crystal & symmetry & method & bandwidth of hyperbolic dispersion [eV] & average imaginary part of the interband relative permittivity (800–2500 nm) \\
\hline
hexagonal magnesium metal & No. 194 & r2SCAN & 0.00 & 76 \\
Cu3Ag2Ga8 & P2/m & r2SCAN & 0.00 & 56 \\